Within LDA, MgSi (space group No. 11) (remark: doubtful: it includes the strain energy of another functional's geometry) is found to have an enthalpy of formation of -0.05 eV per atom.
Ba2MgS2Cl2 (space group No. 139) was studied in GGA-PBEsol, where its enthalpy of formation equals -2.12 eV per atom.
Within WC, ScCdPd4 (space group No. 216) (remark: doubtful: it includes the strain energy of another functional's geometry) is found to have an enthalpy of formation of -0.54 eV per atom.
Within MACE-MPA-0 (machine-learned potential), Mg2Zn3Se5 (space group R3m) is found to have an enthalpy of formation of -0.93 eV per atom.
Within r²SCAN, Y4VP2Se (space group P2/m) is found to have an enthalpy of formation of -1.20 eV per atom.
Within LDA, In3BN2SbP (space group No. 8) is found to have an enthalpy of formation of 0.00 eV per atom.
Mg2CdZnTe4 (space group No. 38) was studied in PET-OMAD-S (machine-learned potential), where its enthalpy of formation equals -0.59 eV per atom.
Within MACE-MPA-0 (machine-learned potential), Ta3VMo2 (space group P4/mmm) is found to have an enthalpy of formation of -0.13 eV per atom.
Within rev-vdW-DF2, LaLuAg2O2 (space group No. 74) (remark: doubtful: it includes the strain energy of another functional's geometry) is found to have an enthalpy of formation of -2.10 eV per atom.
PdPtCl6 (space group No. 148) was studied in r2SCAN+rVV10+SOC, where its enthalpy of formation equals -0.60 eV per atom.
CsSrTlI6 (space group No. 149) was studied in GGA-PBEsol, where its enthalpy of formation equals -1.19 eV per atom.
CsNaO2Cl (space group No. 8) was studied in LAK (remark: doubtful: it includes the strain energy of another functional's geometry), where its enthalpy of formation equals -1.33 eV per atom.
Within RPA@r2SCAN, ScPd2Ag (space group P4/mmm) is found to have an enthalpy of formation of -0.69 eV per atom.
Within rSCAN, Nb4SiGeC2 (space group No. 187) (remark: doubtful: it includes the strain energy of another functional's geometry) is found to have an enthalpy of formation of -0.66 eV per atom.
Within MS0, Rb6OTe2 (space group No. 225) is found to have an enthalpy of formation of -1.10 eV per atom.
Within GGA-PBEsol, YRuAl (space group No. 187) is found to have an enthalpy of formation of -0.39 eV per atom.
Within WC, TiCo2Pt (space group No. 123) (remark: doubtful: it includes the strain energy of another functional's geometry) is found to have an enthalpy of formation of -0.53 eV per atom.
AgInTeSe (space group No. 1) was studied in LDA, where its enthalpy of formation equals -0.25 eV per atom.
HfTaAl2 (space group No. 65) was studied in r²SCAN, where its enthalpy of formation equals -0.32 eV per atom.
Within r2SCAN+D3(BJ)-ATM, YZr2N3 (space group No. 164) is found to have an enthalpy of formation of -2.03 eV per atom.
K2AlTlTe4 (space group No. 121) was studied in GGA-PBEsol, where its enthalpy of formation equals -0.63 eV per atom.
SbTe2 (space group No. 12) was studied in GGA-PBEsol (remark: doubtful: it includes the strain energy of another functional's geometry), where its enthalpy of formation equals -0.04 eV per atom.
Within r²SCAN, AlCoRuNi (space group No. 47) (remark: doubtful) is found to have an enthalpy of formation of -0.31 eV per atom.
ScHfZnSn (space group No. 99) was studied in HSE (remark: doubtful: it includes the strain energy of another functional's geometry), where its enthalpy of formation equals -0.27 eV per atom.